Relaxed structures from a DFT study of Be on Ga's site next to P on N's site in GaN (P63mc)

They can include metastable forms, forms that only their symmetry keeps from distorting, and reference structures, such as a clean host or a free molecule. Many lattices were held, and may come from another functional. Learned potentials proposed many of the starting structures, and made any amorphous part.

A supercell with the defect (1 Be, 77 Ga, 77 N and 1 P atoms, charge +1), relaxed in r2SCAN:
156
Lattice="11.1438 -2.7574 5.1846 -1.592 -8.2721 10.3692 6.3679 -5.5148 -10.3692" pbc="T T T"
N 7.943 -6.424 -8.415
Ga 6.379 -7.387 -7.743
N 4.791 -4.596 -5.857
N 6.386 -7.361 -5.803
N 9.579 -7.353 -5.828
N 12.833 -7.348 -5.826
Ga 6.365 -9.196 -5.167
Ga 4.785 -6.427 -5.19
Ga 7.976 -6.436 -5.186
Ga 11.178 -6.444 -5.191
N 6.357 -9.187 -3.212
N 9.547 -9.198 -3.229
N 12.746 -9.198 -3.228
N 15.926 -9.239 -3.175
N 11.164 -6.45 -3.244
N 4.777 -6.421 -3.235
N 7.967 -6.436 -3.24
N 3.179 -3.662 -3.234
N 6.361 -3.675 -3.244
Ga 7.946 -10.102 -2.601
Ga 11.144 -10.106 -2.594
Ga 14.32 -10.129 -2.558
Ga 9.557 -7.351 -2.606
Ga 12.754 -7.363 -2.587
Ga 6.367 -7.341 -2.598
Ga 15.977 -7.346 -2.644
Ga 4.769 -4.584 -2.594
Ga 7.95 -4.597 -2.615
Ga 4.781 -10.125 -2.541
N 5.606 -12.897 -0.654
N 9.556 -7.336 -0.652
N 7.938 -4.592 -0.67
N 11.158 -4.608 -0.668
N 4.831 -10.129 -0.568
N 7.96 -10.074 -0.637
N 11.147 -10.106 -0.637
N 14.331 -10.118 -0.617
N 3.21 -7.365 -0.638
N 12.75 -7.358 -0.64
N 6.372 -7.319 -0.643
N 4.758 -4.566 -0.638
N 3.112 -1.771 -0.629
Ga 9.55 -3.709 -0.076
Ga 14.343 -11.956 0.013
Ga 11.177 -11.939 0.003
Ga 3.234 -9.195 0.019
Ga 12.749 -9.191 0.01
Ga 6.37 -9.132 0.022
Ga 9.584 -9.149 0.004
Ga 4.773 -6.41 0.003
Ga 7.963 -6.416 -0.005
Ga 11.16 -6.436 -0.009
Ga 14.345 -6.435 -0.008
Ga 3.16 -3.653 0.003
Ga 6.36 -3.668 -0.008
Ga 1.454 -0.936 0.016
Ga 8.167 -11.789 0.1
Be 5.037 -11.561 0.281
N 4.821 -11.873 1.917
N 11.147 -6.46 1.938
N 7.964 -6.438 1.948
N 6.371 -3.673 1.948
N 9.545 -3.729 1.858
N 9.554 -14.711 1.96
N 11.15 -11.954 1.951
N 14.346 -11.955 1.968
N 7.967 -11.945 1.966
N 3.187 -9.175 1.973
N 6.377 -9.168 1.971
N 9.555 -9.201 1.951
N 12.742 -9.201 1.956
N 1.598 -6.437 1.951
N 4.773 -6.421 1.959
N 3.174 -3.669 1.957
Ga 6.342 -12.856 2.583
Ga 9.576 -12.884 2.607
Ga 12.755 -12.87 2.581
Ga 4.778 -10.077 2.626
Ga 7.955 -10.08 2.619
Ga 11.152 -10.112 2.595
Ga 14.34 -10.113 2.594
Ga 9.553 -7.359 2.591
Ga 12.743 -7.363 2.587
Ga 3.183 -7.34 2.608
Ga 6.367 -7.332 2.598
Ga 1.594 -4.609 2.609
Ga 4.774 -4.582 2.591
Ga 7.964 -4.599 2.571
Ga 11.116 -4.63 2.581
Ga 3.177 -1.832 2.588
Ga 6.387 -1.84 2.58
P 14.863 -15.693 4.482
N 6.374 -12.872 4.533
N 9.571 -12.875 4.546
N 12.763 -12.836 4.536
N 11.152 -10.115 4.544
N 6.347 -7.366 4.549
N 9.538 -7.395 4.543
N 12.765 -7.396 4.537
N 11.146 -4.765 4.532
N 4.789 -4.583 4.548
N 7.946 -4.646 4.532
N 1.588 -10.103 4.563
N 4.767 -10.104 4.568
N 7.953 -10.126 4.555
N 3.172 -7.341 4.569
N 1.593 -4.604 4.569
Ga 12.752 -14.607 5.246
Ga 4.777 -11.952 5.176
Ga 7.963 -11.965 5.18
Ga 11.156 -11.941 5.183
Ga 3.177 -9.183 5.198
Ga 6.359 -9.199 5.195
Ga 9.551 -9.218 5.187
Ga 12.763 -9.219 5.184
Ga 7.943 -6.481 5.18
Ga 11.163 -6.547 5.19
Ga 1.57 -6.443 5.211
Ga 4.769 -6.426 5.189
Ga 3.189 -3.678 5.185
Ga 6.393 -3.684 5.191
Ga 9.565 -3.934 5.268
N 7.964 -11.961 7.128
N 11.157 -11.959 7.128
N 6.356 -9.194 7.142
N 9.552 -9.201 7.136
N 11.154 -6.457 7.139
N 4.754 -6.433 7.146
N 7.951 -6.44 7.128
N 12.759 -14.699 7.161
N 3.16 -9.184 7.15
N 1.526 -6.451 7.203
Ga 9.564 -12.879 7.754
Ga 12.749 -12.851 7.802
Ga 1.557 -10.093 7.777
Ga 4.755 -10.112 7.764
Ga 7.953 -10.119 7.755
Ga 11.154 -10.119 7.76
Ga 3.155 -7.35 7.77
Ga 6.358 -7.352 7.765
Ga 9.549 -7.351 7.756
Ga -0.133 -7.333 7.766
N 4.738 -10.101 9.715
N 7.947 -10.115 9.705
N 11.15 -10.12 9.707
N 3.164 -7.349 9.734
N 6.371 -7.344 9.716
N 9.556 -7.326 9.694
Ga 6.341 -9.188 10.311
Ga 9.561 -9.166 10.267
Ga 11.131 -11.946 10.373
Ga 3.151 -9.197 10.379
N 9.551 -9.127 12.178
N 11.102 -11.934 12.338
N 6.347 -9.178 12.263
Ga 7.97 -10.117 12.671
